Calculations on substitutional Ge_(1−x)Sb_x (Fd-3m, x = 3.12%, [Sb] = 1.4×10²¹ cm⁻³) (periodic neutral impurities, r2SCAN lattice of the undoped host, spin-orbit coupling neglected, conduction band minimum taken at the L point) with r²SCAN (remark: not checked against measurements) yield a no. of mobile electrons per dopant atom of 1.

With r²SCAN, we obtain for Ge (Fd-3m) with Sb on 1.56% of the Ge sites (6.8×10²⁰ cm⁻³) (periodic array of neutral dopants, at the undoped r2SCAN lattice, no spin-orbit coupling, conduction band edge taken at L) (remark: not checked against measurements) a no. of mobile electrons per dopant atom of 1.

Calculations on 4H-SiC (space group P6₃mc) in which N replaces 6.25% of the C atoms (3.0×10²¹ cm⁻³) (periodic supercell, dopant charge state q = 0, k site next to 4 Si, undoped r2SCAN cell parameters, site point group 3m, SOC not included) with HSE06 on r2SCAN geometries (remark: not checked against measurements; another form is close in energy, and other methods may prefer it) yield a no. of mobile electrons per dopant atom of 1.

With TASK on r2SCAN geometries, we obtain for hexagonal ZnO (P63mc) with Al substituting for 2.78% of the Zn atoms (1.2×10²¹ cm⁻³) (periodic dopants in charge state q = 0, undoped lattice parameters from r2SCAN, w/o SOC) (remark: not checked against measurements) a no. of mobile electrons per dopant atom of 1.

Calculations on 4H-SiC (space group P6₃mc) in which Sb replaces 2.08% of the Si atoms (1.0×10²¹ cm⁻³) (charge-neutral periodic doping, hexagonal site bonded to 4 carbon atoms, cell fixed to the undoped r2SCAN lattice, dopant site symmetry 3m, no spin-orbit interaction) with TASK on r2SCAN geometries (remark: not checked against measurements; another form is close in energy, and other methods may prefer it) yield a no. of mobile electrons per dopant atom of 1.

With LAK on r2SCAN+rVV10 geometries, we obtain for Br-substituted 2H-WS₂ (P63/mmc, 6.25% of the S sublattice, 2.3×10²¹ dopants/cm³) (layered bulk, neutral dopants in a periodic supercell, undoped r2SCAN+rVV10 lattice parameters, without SOC) (remark: not checked against measurements; one dopant per cell can't show mixed charge states) a no. of mobile electrons per dopant atom of 1.

With r²SCAN, we obtain for β-Ga2O3 (C2/m) with W on 8.33% of the Ga sites (3.2×10²¹ cm⁻³) (periodic array of neutral dopants, site beside 6 O, at the undoped r2SCAN lattice, site symmetry m, no spin-orbit coupling) (remark: not checked against measurements; one dopant per cell can't show mixed charge states; dopant states pin the Fermi level, so the carrier count is an estimate) a no. of mobile electrons per dopant atom of 0.05.

Calculations on R3m InGaZnO₄ with H substituted for 1.56% of the O atoms (7.7×10²⁰ cm⁻³) (crystal with Ga and Zn in separate layers, periodic array of neutral dopants, site beside 1 Ga and 3 Zn, at the undoped r2SCAN lattice, no spin-orbit coupling) with TASK on r2SCAN geometries (remark: not checked against measurements) yield a no. of mobile electrons per dopant atom of 1.

With HSE06 on r2SCAN geometries, we obtain for R3m InGaZnO₄ with 25% of the In atoms replaced by Zr (3.1×10²¹ cm⁻³) (periodically doped crystal, Ga and Zn segregated by layer, neutral dopants, cell held at the pristine r2SCAN size and shape, no spin-orbit interaction) (remark: not checked against measurements) a no. of mobile electrons per dopant atom of 1 and a calculated host bandgap before doping of 2.996 eV.

Calculations on arsenic-doped 4H-SiC (P6_3mc) with [As_Si] = 3.8×10²⁰ cm⁻³ (0.781% of that sublattice) (periodic supercell, dopant charge state q = 0, k site next to 4 C, undoped r2SCAN cell parameters, site point group 3m, SOC not included) with LAK on r2SCAN geometries (remark: not checked against measurements; another form is close in energy, and other methods may prefer it) yield a no. of mobile electrons per dopant atom of 1.

Calculations on ZnO (P63mc) with Al on 1.39% of the Zn sites (5.9×10²⁰ cm⁻³) (periodic array of neutral dopants, at the undoped r2SCAN lattice, no spin-orbit coupling) with LAK on r2SCAN geometries (remark: not checked against measurements) yield a no. of mobile electrons per dopant atom of 1.

Calculations on antimony-doped 4H-SiC (P6_3mc) with [Sb_Si] = 3.8×10²⁰ cm⁻³ (0.781% of that sublattice) (charge-neutral periodic doping, hexagonal site bonded to 4 carbon atoms, cell fixed to the undoped r2SCAN lattice, dopant site symmetry 3m, no spin-orbit interaction) with TASK on r2SCAN geometries (remark: not checked against measurements; another form is close in energy, and other methods may prefer it) yield a no. of mobile electrons per dopant atom of 1.

With TASK on r2SCAN geometries, we obtain for β-Ga2O3 (C2/m) with Si on 8.33% of the Ga sites (3.2×10²¹ cm⁻³) (periodic array of neutral dopants, site beside 4 O, at the undoped r2SCAN lattice, no spin-orbit coupling) (remark: not checked against measurements) a no. of mobile electrons per dopant atom of 1.

With TASK on r2SCAN geometries, we obtain for β-Ga2O3 (C2/m) with F on 1.11% of the O sites (6.3×10²⁰ cm⁻³) (periodic array of neutral dopants, site beside 3 Ga (1 of them tetrahedral), at the undoped r2SCAN lattice, site symmetry m, no spin-orbit coupling) (remark: not checked against measurements; another form is close in energy, and other methods may prefer it) a no. of mobile electrons per dopant atom of 1.

With r²SCAN, we obtain for R3m InGaZnO₄ with 11.1% of the Zn atoms replaced by Sb (1.4×10²¹ cm⁻³) (periodically doped crystal, Ga and Zn segregated by layer, neutral dopants, cell held at the pristine r2SCAN size and shape, no spin-orbit interaction) (remark: not checked against measurements; one dopant per cell can't show mixed charge states) a no. of mobile electrons per dopant atom of 1.

Calculations on hexagonal ZnO (P63mc) with F substituting for 6.25% of the O atoms (2.6×10²¹ cm⁻³) (periodic dopants in charge state q = 0, undoped lattice parameters from r2SCAN, w/o SOC) with TASK on r2SCAN geometries (remark: not checked against measurements) yield a no. of mobile electrons per dopant atom of 1.

Calculations on substitutional Ge_(1−x)P_x (Fd-3m, x = 3.12%, [P] = 1.4×10²¹ cm⁻³) (periodic neutral impurities, r2SCAN lattice of the undoped host, spin-orbit coupling neglected, conduction band minimum taken at the L point) with r²SCAN (remark: not checked against measurements) yield a no. of mobile electrons per dopant atom of 1.

Calculations on R3m InGaZnO₄ with Al substituted for 6.25% of the Zn atoms (7.7×10²⁰ cm⁻³) (periodically doped crystal, Ga and Zn segregated by layer, neutral dopants, cell held at the pristine r2SCAN size and shape, no spin-orbit interaction) with LAK on r2SCAN geometries (remark: not checked against measurements) yield a no. of mobile electrons per dopant atom of 1.

Calculations on Te-doped 3C-SiC (F-43m) with 3.7% of the Si sites substituted (1.8×10²¹ cm⁻³) (non-SOC calculation, ordered array of charge-neutral dopants, undoped r2SCAN cell parameters, dopant point group -43m) with TASK on r2SCAN geometries (remark: not checked against measurements; another form is close in energy, and other methods may prefer it) yield a no. of mobile electrons per dopant atom of 2.

Calculations on gallium-doped P6₃mc ZnO with 1.39% substitution on the zinc sublattice (5.9×10²⁰ dopant atoms/cm³) (periodic dopants in charge state q = 0, undoped lattice parameters from r2SCAN, w/o SOC) with r²SCAN (remark: not checked against measurements) yield a no. of mobile electrons per dopant atom of 1.